{"compound": "reactant complex of the gas-phase abstraction Ti(N(CH3)2)3Cp + OH → Ti(CH3NCH2)(N(CH3)2)2Cp + H2O", "system": "doublet", "method": "ωB97X-D3(BJ)", "scissile C–H bond distance [Å]": 1.10, "Mayer bond order of the reaction's scissile C–H bond": 0.94, "O–H distance (bond formed in the reaction) [Å]": 2.17, "MBO of the O–H bond that forms in the reaction": 0.00}
{"compound": "bimolecular gas-phase abstraction step O + Si(CH3)4 → Si(CH2)(CH3)3 + OH", "method": "ωB97M-V//ωB97X-D3(BJ)", "remark": "this method missed its lab check on activation energies", "ΔH‡(298 K) relative to separated reactants on the triplet surface [kJ mol⁻¹]": 15.9}
{"compound": "3-atom Co cluster on Ge(100)-(2×1):H with one H on each dimer atom", "system": "lowest form found, including any reaction with the surface", "method": "rev-vdW-DF2", "remark": "the same calculation in r2SCAN+rVV10 missed its lab check; an atom lies within the surface; includes the cost of raising sunken adatoms to the surface; it reacts with the surface, and a lower structure may well be missing", "per-atom dissociation energy of the supported cluster into isolated adatoms [eV]": 0.76}
{"compound": "the reaction CH3OH* → CH3O* + H* on Ru(0001) precovered with 5.9 Cl per nm²", "system": "1.02 nm² cell", "method": "optB88-vdW//rev-vdW-DF2", "remark": "the same calculation in rev-vdW-DF2 missed its lab check on clean surfaces' barriers", "barrier height from the adsorbed reactant to the transition state [eV]": 1.03, "reverse activation energy relative to the separately adsorbed products [eV]": 0.94, "TS energy shift, covered minus clean surface, gas-referenced [eV]": 0.03}
{"compound": "hexagonal SiC", "space_group": "No. 186", "system": "substitutional Cr on the Si site at the Si-core 90° Shockley partial in the basal plane, 4H polytype, Burgers vector 1/3⟨1-100⟩, line along ⟨11-20⟩, glide plane (0001), core structure: glide set, with the single-period reconstruction, one defect per 12.3 Å of line", "method": "HSE06 on r²SCAN geometries", "remark": "the same calculation in r2SCAN missed its lab check in Si", "segregation energy to the dislocation for charge state 0, sign chosen so that positive means attraction [eV]": 1.02, "segregation energy to the dislocation for charge state +1, sign chosen so that positive means attraction [eV]": 2.29, "segregation energy to the dislocation for charge state -1, sign chosen so that positive means attraction [eV]": 1.65}
{"compound": "tetragonal SrTiO3", "space_group": "I4/mcm", "system": "Ir on Ti's site, charge +2, spin 3/2, about C1 symmetry, nucleus: O with 1 Ir at 1.92 Å, 1 Ti at 2.06 Å and 2 Sr at 2.69 to 2.72 Å, 1.92 Å from the atom with the most spin", "method": "HSE06 hybrid DFT", "remark": "some of the distortion may be the host's own", "p-projected spin magnetization within the atom's PAW sphere [electrons]": 0.138}
{"compound": "BAs (F-43m) with Te on 1.56% of the As sites (5.7×10²⁰ cm⁻³)", "system": "periodic array of neutral dopants, at the undoped r2SCAN lattice, no spin-orbit coupling", "method": "HSE06 on r²SCAN geometries", "remark": "not checked against measurements", "doping-induced energy shift of the bottom level of the split CB edge manifold [eV]": -0.080, "spectral weight of the lowest level of the split conduction band edge [%]": 89, "change in energy on doping of the second-lowest level arising from the conduction band edge splitting [eV]": -0.004, "spectral weight carried by the second-lowest level arising from the conduction-band-edge splitting [%]": 10}
{"compound": "an O vacancy with added 2 H near the interface of orthorhombic Hf0.5Zr0.5O2(100) on amorphous SiO2", "system": "0.6 Å into the amorphous SiO2 from interface 1", "method": "r2SCAN meta-GGA", "remark": "one site in one model; a metastable level in HSE06; the same calculation in HSE06 missed its lab check", "(+2/+1) charge transition level above the VBM of orthorhombic Hf0.5Zr0.5O2 [eV]": 3.95, "(+1/0) charge transition level above the VBM of orthorhombic Hf0.5Zr0.5O2 [eV]": 2.26}
{"compound": "the reaction CH3CH2CH2* → CH3CH2CH* + H* on Rh(100)", "method": "optB88-vdW//rev-vdW-DF2", "remark": "the same calculation in rev-vdW-DF2 missed its lab check", "barrier height from the adsorbed reactant to the transition state [eV]": 0.28}
{"compound": "amorphous Ga-Zn mixed oxide with a molar Ga-to-Zn ratio of 1:5", "system": "O atom (bonded to 1 Ga and 2 Zn; 3.23 Å from the defect) at interstitial H (charge -1; as a hydroxyl; nearest metals Zn at 2.5 Å, Zn at 2.6 Å, Zn at 2.7 Å, Zn at 2.8 Å and Zn at 2.9 Å)", "method": "r2SCAN meta-GGA", "remark": "such values missed their lab check; a learned potential made the glass; metals trap two of the electrons, and in HSE06 such forms are almost never as stable as charge +1; includes a lasting rearrangement of the glass", "nuclear quadrupole coupling constant C_Q of ¹⁷O [MHz]": 3.57, "quadrupolar asymmetry parameter ηQ": 0.51}
{"compound": "AlN", "system": "iridium replacing aluminum, charge -1, 3 unpaired electrons, no free-carrier scattering, averaged over directions", "method": "PBEsol (partly with r²SCAN force constants) + T-matrix and Boltzmann transport", "remark": "the same calculation in r2SCAN missed its lab check on dopants that give free carriers; the defect's scattering is probably a little low; leaves out scattering by the defect's spin or reorientation", "concentration of defects at which the phonon thermal conductivity at 300 K falls by 10% [cm^-3]": 2e+18, "concentration of defects at which the phonon thermal conductivity at 300 K falls by 50% [cm^-3]": 4e+19}
{"compound": "monoclinic HfO2", "space_group": "No. 14", "system": "fluorine in an interstitial position paired with titanium replacing hafnium, charge -2, spin 1/2, about C1 symmetry, nucleus: F with 3 Hf at 2.19 to 2.37 Å and 5 O at 2.28 to 2.52 Å, part of the defect, 3.25 Å from the atom with the most spin", "method": "DD-PBE0 on HSE06 geometries", "¹⁹F isotropic hfc constant [MHz]": -0.95, "anisotropic hf coupling A_aniso of ¹⁹F (A∥ = A_iso + 2A_aniso) [MHz]": 3.14, "spin density integrated over the atom's Voronoi cell [electrons]": 0.003}
{"compound": "sinoite (Si2N2O)", "system": "phosphorus replacing silicon paired with phosphorus replacing silicon, in its lowest form at each charge", "method": "DD-r²SCAN", "remark": "not checked against measurements", "ε(0/2-) − Ev [eV]": 6.47, "pressure coefficient of ε(0/-2) − EV [meV/GPa]": 43, "d(EC − ET)/dp, 0/-2 level [meV/GPa]": 20}
{"compound": "bare Cu2O (111) substrate", "system": "surface Cu atom (bonded to H and O, and to Si of the adsorbate; 0.6 Å below the adsorbate-free surface's top heavy atom; one of 2 alike) beside reacted Si2H6 (split into SiH3 (on Cu and O) and SiH3 (on Cu)), coverage 0.81 per nm²", "method": "r²SCAN+rVV10", "remark": "another termination may be more stable; the surface is metastable, as it has a lower form; includes a rearrangement of the slab; other products may be lower", "Cu–H bond length [Å]": 1.69, "Cu–O bond length [Å]": 1.89, "length of the Cu-Si bond to the adsorbed species [Å]": 2.27}
{"compound": "tetragonal P4mm BaTiO3(001) ferroelectric capacitor with Cr(001) electrodes under short-circuit boundary conditions", "system": "17 cation planes thick, ending in BaO, bcc Cr strained to fit the film, started as one domain, polarity named as it started", "method": "r²SCAN+rVV10", "remark": "not checked against measurements; the film split into two opposed domains, so its polarization and field are only means; carriers spilled into the film in r2SCAN+rVV10, so barriers and fields reflect a pinned band edge, not the interface", "out-of-plane zero-field polarization of the structure at the film center [μC/cm2]": 5.7}
{"compound": "amorphous Ga-Zn oxide (Ga:Zn = 5:1)", "system": "O atom (bonded to 3 Ga; 3.18 Å from the defect) at an O vacancy (charge 0; the missing O was bonded to 3 Ga; nearest metals Ga at 1.6 Å, Ga at 1.7 Å, Ga at 2.1 Å, Zn at 2.8 Å and Ga at 3.0 Å)", "method": "LAK on r²SCAN geometries", "remark": "such values missed their lab check; a learned potential made the glass", "nuclear quadrupole coupling constant C_Q of ¹⁷O [MHz]": 3.39}